First-principles data

rearranged form of bare C54-TiSi2(001), after adsorbing 0.6 I per nm², reaction HI(g) → I(surface) + 1/2 H2(g), 1.57 nm² cell
functional: r2SCAN+rVV10
remark: not checked against measurements
mean reaction energy (from zero up to this coverage): -2.04 eV

wolfram (W) [Im-3m], ordered alloy with Ca on 1 of 16 W sites, neutral W15Ca supercell, space group Pm-3m, uniaxial tension along [100], transverse stresses relaxed
functional: DFT-r2SCAN
distance between the W-W neighbours that the load stretches most (at 0% tensile strain): 3.239 Å
distance between the W-W neighbours that the load stretches most (at 1% tensile strain): 3.276 Å
distance between the W-W neighbours that the load stretches most (at 2.5% tensile strain): 3.332 Å
distance between the W-W neighbours that the load stretches most (at 5% tensile strain): 3.425 Å
distance between the W-W neighbours that the load stretches most (at 7.5% tensile strain): 3.521 Å
distance between the W-W neighbours that the load stretches most (at 10% tensile strain): 3.624 Å

a single Ti adatom on bare InP(110)
functional: r2SCAN+rVV10
remark: this method missed its lab check on metal adatoms; one such structure, met by chance
adsorption energy from the free atom, once it has entered or rearranged the surface: -4.320 eV

amorphous In-Ga-Zn oxide (In:Ga:Zn = 3:2:1), O atom (bonded to 2 In and 2 Ga; 3.27 Å from the defect) at an O vacancy holding one H (charge +1; as H on metal; the missing O was bonded to 1 In, 1 Ga and 1 Zn; nearest metals Ga at 1.7 Å, In at 2.0 Å, Zn at 3.2 Å, Ga at 3.2 Å and In at 3.7 Å)
functional: LAK on r2SCAN geometries
remark: such values missed their lab check; a learned potential made the glass; includes a lasting rearrangement of the glass; the sign means little, as η is near 1
quadrupole coupling C_Q of ¹⁷O: -3.41 MHz

α-aluminium oxide, Pt_Al, total spin moment of 0 μB in the +1 charge state and 1 μB in the 0 charge state
functional: HISS
remark: from an extrapolated curve; such barriers missed their lab check, and real ones can be far lower
classical capture barrier from the configuration-coordinate curves (electron capture at charge +1): 1.42 eV

the reactant complex of the gas-phase abstraction Nb((CH3)3CN)(N(CH3)2)3 + CH3 → Nb(CH3C(CH2)(CH3)N)(N(CH3)2)3 + CH4, doublet
functional: ωB97X-D3(BJ)
entropy at 298 K and 1 bar relative to the separated reactants: -92.0 J/(mol K)
total Hirshfeld charge on the first reactant's atoms: 0.00 e
net spin population on the first reactant's atoms: 0.03

gaseous MoCl5(thf)⁺, singlet, cation of: pentachloro(tetrahydrofuran)molybdenum
functional: B2GP-PLYP-D3(BJ)//ωB97X-D3(BJ)
electronic energy of the triplet relative to the singlet: 1.12 eV

Al diffusion along the coincidence interface of Ir(111) with Si-terminated 3C-SiC(111), matched at 4:3 surface cells, rotated by 30°, SiC strained by 1.9% and 1.9%
functional: DFT-PBEsol
remark: the same calculation in r2SCAN missed its lab check; an idealized interface
segregation energy from its most stable site in bulk Ir (negative if bound): -0.29 eV

the gas-phase dissociative electron attachment e⁻ + AlCl2(dmp) → AlCl(dmp)⁻ + Cl, dmp: 3-dimethylaminopropyl
functional: CCSD(T)//ωB97X-D3(BJ)
remark: not checked against measurements
thermochemical threshold energy at 0 K: 4.65 eV

clean AlN(10-10), reaction GeH4(g) → GeH3* + H* (dissociative adsorption; GeH3 goes to the Al atom and H to the N atom) at two top atoms that face each other across a trough (bare Al and bare N), 1.23 nm² cell
functional: transition-state theory on HSE06-D3(BJ)//r2SCAN+rVV10
remark: r2SCAN+rVV10 missed its lab check on barriers
log10 of the rate of crossing the barrier in s⁻¹ (from the gas at 1 Torr, per free site, 1100 °C): 4.5
log10 of the rate of crossing the barrier in s⁻¹ (from the gas at 1 Torr, per free site, 1350 °C): 4.4
log10 of the rate of crossing the barrier in s⁻¹ (from the gas at 1 Torr, per free site, 1600 °C): 4.4
log10 of the rate constant of crossing the barrier in s⁻¹ (from the adsorbed state, 1100 °C): 11.5
log10 of the rate constant of crossing the barrier in s⁻¹ (from the adsorbed state, 1350 °C): 11.7
log10 of the rate constant of crossing the barrier in s⁻¹ (from the adsorbed state, 1600 °C): 11.8

BCl3 on the clean rutile GeO2(110) surface, coverage 0.93 per nm², reacted: split into BCl2 (on O) and Cl (on Ge), 1 B-Cl bond opened
functional: ωB97M-V//r2SCAN+rVV10
remark: not checked against measurements; depends on the slab's thickness; other products may be lower
reactive adsorption energy from the gas (negative if exothermic): -2.17 eV

nitrogen diffusing along a symmetric Σ3 (111)[1-10] tilt grain boundary in BCC molybdenum
functional: RPBE
remark: the same calculation in r2SCAN missed its lab check
segregation energy from its most stable site in bulk Mo (negative if bound): -2.25 eV

non-crystalline In–Ga–Zn oxide with [In]:[Ga]:[Zn] = 10:1:1, O atom (neighbours In at 2.07 Å (which has 5 O), In at 2.08 Å (5 O), In at 2.17 Å (6 O); 2.62 Å from the defect) at an O vacancy (charge 0; the missing O was bonded to 3 In and 1 Zn; nearest metals In at 2.1 Å, In at 2.1 Å, Zn at 2.6 Å, In at 2.9 Å and Zn at 3.7 Å)
functional: r2SCAN with a full core hole
remark: such values missed their lab check; a learned potential made the glass
shift of the onset of the O K-edge absorption (relative to the same atom without the defect): -0.64 eV
shift of the centroid of the O K-edge absorption (relative to the same atom without the defect): -0.09 eV

precursor complex in the gas-phase ligand metathesis of BH(CH3)2 with AlH3 giving BH2CH3 and AlH2(CH3), spin singlet
functional: ωB97X-D3(BJ)
entropy at 298 K and 1 bar relative to the separated reactants: -166.9 J/(mol K)
B-Al distance (additional bond between the two reactants): 2.19 Å
B-Al Mayer bond order (additional bond between the two reactants): 0.37
H-Al distance (additional bond between the two reactants): 1.72 Å
H-Al Mayer bond order (additional bond between the two reactants): 0.47
total Hirshfeld charge on the first reactant's atoms: -0.14 e

Pd2Al3 [P-3m1], N at a vacancy of Pd near Pd on Al's site, replacing one 1a Al atom
functional: DFT-r2SCAN
remark: probably only metastable against splitting into two defects
relaxation volume (180-site supercell): -3.7 Å³
distance from the defect atom to the nearest Al atom: 1.85 Å
Bader charge of the N defect atom: -2.47 e

O dangling bond (backed by one Si) with F in place of the O near the interface of SiO2 on Si(001) (model 2), depth in a-SiO2 = 3.8 Å, relative to interface 2
functional: HISS
remark: one site in one model; shallow levels aren't counted
stable charge across the gap of Si: 0.00 e

initially bare Al(111), then modified (added Br: 4.8 per nm²), recoil ejection of AlBr2 from the surface, kick along the outward normal to the group AlBr2 as a whole, which has 1 Al-Al and 1 Al-Br bonds to the surface and whose Al lies 0.98 Å below the highest atom, 0.83 nm² cell at 0 K
functional: DFT-r2SCAN
length of its Al-Al bond to the surface (before the kick): 2.57 Å
length of its Al-Br bond to the surface (before the kick): 2.43 Å
mean Al-Br bond length within the group (before the kick): 2.30 Å
total Bader charge of the group (before the kick): 0.43 e
Bader charge of the kicked Al (before the kick): 1.98 e
mean Bader charge of the Al bonded to it (before the kick): -0.36 e

tetraboron carbide (B4C) [Cm], Mn_i
functional: r2SCAN with HSE06 band edges
remark: a lower state may be missing; such peaks were too low in GaN
emission peak if radiative (electron capture at charge +1): 1.80 eV

rhombohedral perovskite lanthanum aluminum oxide, In_Al
functional: r2SCAN with HSE06 band edges + a polaron self-interaction correction
remark: r2SCAN misplaces the host's 4f levels; the host's gap may be too narrow
transition level above valence band (+1/0): 0.55 eV
transition level below conduction band (+1/0): 4.77 eV

diamond(111), with one H on each top C atom, after replacing 9.1 H per nm² by F, reaction H(surface) + 1/2 F2(g) → F(surface) + 1/2 H2(g), 0.88 nm^2 surface supercell
functional: HSE06//r2SCAN+rVV10
remark: r2SCAN+rVV10 missed its lab check on metals
mean reaction energy (from zero up to this coverage): -1.87 eV

the gas-phase reaction Ru(C2H5)Cp(CO)2 + Si(CH3)(OSiH3)3 → Ru(CH3)Cp(CO)2 + Si(OSiH3)3(CH2CH3), second reactant: a molecular model of a methyl; surface modeled: a low-k organosilicate
functional: r2SCAN-D4//ωB97X-D3(BJ)
remark: not checked against measurements
reaction enthalpy at 298 K: 8.3 kJ/mol

vacancy-compensated Li-doped wurtzite ZnO (Li on 4.17% of cation sites, vacancies on 2.08% of O sites), zero external stress, single Zn46Li2O47 SQS cell, lowest-lying free (unconstrained) switching path found, 48-f.u. cell
functional: HSE06 on r2SCAN+rVV10 geometries
remark: not checked against measurements
switching barrier: 46.8 meV per formula unit

2H-MoTe2 [P63/mmc], Fe on Mo's site, in the growth that favours it most, with chemical potentials relative to the elements of -0.1 eV for Fe and -0.72 eV for Mo
functional: r2SCAN+rVV10 with HSE06 band edges
remark: a lower state may be missing; not checked against measurements
formation energy with Fermi level at valence band top (charge +2): 1.05 eV

clean GaN(10-10), reaction NH3(g) → NH2* + H* (dissociative adsorption; NH2 goes to the Sc atom and H to the N atom) at two bonded surface atoms (bare Sc and bare N), 1.32 nm² cell
functional: rev-vdW-DF2//r2SCAN+rVV10
remark: r2SCAN+rVV10 missed its lab check on barriers
activation barrier (from the adsorbed state): 0.75 eV
transition-state energy (relative to the separated reactants): -0.72 eV
reverse barrier: 0.94 eV

non-crystalline Ga-Zn oxide of metal composition Ga:Zn = 2:1, O atom (of those within 4 Å) whose 1s level changes most at interstitial H (charge -1)
functional: LAK ΔSCF on r2SCAN geometries
remark: not checked against measurements; a learned potential made the glass; without the cell's charged background, about 0.2 eV higher per unit of positive charge; some sites include a lasting rearrangement of the glass; most sites probably have a lower form
core-level O 1s binding-energy shift (relative to its element's mean in the defect-free film, mean over 32 sites): -0.30 eV
core-level O 1s binding-energy shift (relative to its element's mean in the defect-free film, lowest of 32 sites): -1.10 eV
core-level O 1s binding-energy shift (relative to its element's mean in the defect-free film, highest of 32 sites): 0.73 eV
core-level O 1s binding-energy shift (relative to its element's mean in the defect-free film, mean over the 14 sites where it's bonded to 2 Ga and 1 Zn): -0.39 eV
core-level O 1s binding-energy shift (relative to its element's mean in the defect-free film, mean over the 4 sites where it's bonded to 2 Ga and 2 Zn): -0.06 eV
core-level O 1s binding-energy shift (relative to its element's mean in the defect-free film, mean over the 7 sites where it's bonded to 3 Ga): 0.01 eV

(2×1)-reconstructed Si(100) surface with each dimer atom capped by a single Cl, etch step (*Si)2(*SiCl)SiCl + HCl(g) → (*Si)2SiCl2 + *SiHCl (HCl breaking the Si-Si dimer bond; doped with As; As in place of a subsurface Si, two bonds from the site), supercell cross-section 1.18 nm²
functional: r2SCAN+rVV10
remark: a state is metallic, and so sensitive to the k-mesh
change in the cell's outward dipole (at the transition state, from the surface before the step): -0.16 e Å
Hirshfeld charge of the reacting Cl atom (at the transition state): -0.20 e
Hirshfeld charge of the reacting H atom (at the transition state): -0.04 e

Ga2O3 glass, one Ne atom, most stable site in a single supercell, center 2.24 Å from the nearest unperturbed host atom, shortest guest–host distance d(Ne–O) = 2.43 Å, static
functional: r2SCAN+rVV10
remark: a learned potential made the glass
Bader charge of Ne: -0.04 e
largest displacement of an atom of the glass: 0.27 Å
strain energy of the glass: 0.13 eV

amorphous Ga-Zn oxide (Ga:Zn = 1:1), O atom (bonded to 2 Ga and 2 Zn; 3.46 Å from the defect) at an O vacancy holding one H (charge -1; as H on metal; the missing O was bonded to 2 Ga and 2 Zn; nearest metals Ga at 1.7 Å, Zn at 2.1 Å, Ga at 2.3 Å, Zn at 2.4 Å and Zn at 2.8 Å)
functional: HSE06 on r2SCAN geometries
remark: such values missed their lab check; a learned potential made the glass; it may ionize in a larger cell; metals trap two of the electrons
quadrupole coupling C_Q of ¹⁷O: -3.26 MHz

hafnium dioxide (HfO2) [Pca21], W_Hf, charge 0, spin 1, about C1 symmetry, nucleus: Hf with 7 O at 2.03 to 2.25 Å, 3.48 Å from the atom with the most spin
functional: PBEsol on HSE06 geometries
remark: hardly checked against measurements for such a metal; the electron may be partly the host's own; the isotropic part lacks core polarization
isotropic ¹⁷⁷Hf hyperfine coupling a: 8.19 MHz
axial ¹⁷⁷Hf hyperfine coupling b (A∥ = a + 2b): 0.36 MHz

atomic I on Si-terminated tetragonal MoSi2(112) with 4.0 N(CH3)2 per nm² preadsorbed, cell cross-section 1.24 nm^2
functional: r2SCAN+rVV10//rev-vdW-DF2
remark: the same calculation in rev-vdW-DF2 missed its lab check on clean surfaces
adsorption energy (negative if bound): -2.52 eV
change in adsorption energy from the clean surface (positive if weaker): 0.27 eV

dissociation of adsorbed Si2Cl6 into adsorbed SiCl2SiCl3 and adsorbed Cl on the Si-terminated (111) surface of CoSi2 precovered with 2.7 ethylcyclopentadienyl (EtCp) per nm², cell cross-section 1.49 nm^2
functional: harmonic transition-state theory on rev-vdW-DF2
remark: this method missed its lab check on clean surfaces' barriers; the barrier may be too high, as the path starts above the reactants' lowest state; the layer rearranges into a higher form than its reference, and a lower one may exist; the barrier may be too low, as DFT didn't follow the whole path; may be too fast, as any rise to the separated fragments isn't counted
log10 of the forward rate constant in s⁻¹ (200 °C): -4.9
log10 of the forward rate constant in s⁻¹ (300 °C): -1.7
log10 of the forward rate constant in s⁻¹ (400 °C): 0.6
log10 of the reaction probability per collision from the gas (300 °C, if the layer doesn't block it): -15.3

non-crystalline In-Zn oxide of metal composition In:Zn = 1:1, O atom (bonded to 3 In and 1 Zn; 3.37 Å from the defect) at an O vacancy holding one H (charge +1; as H on metal; the missing O was bonded to 2 In and 2 Zn; nearest metals Zn at 1.9 Å, In at 2.1 Å, Zn at 2.6 Å, In at 3.0 Å and In at 3.6 Å)
functional: DFT-r2SCAN
remark: such values missed their lab check; a learned potential made the glass
quadrupole coupling C_Q of ¹⁷O: -2.21 MHz
field-gradient asymmetry η: 0.70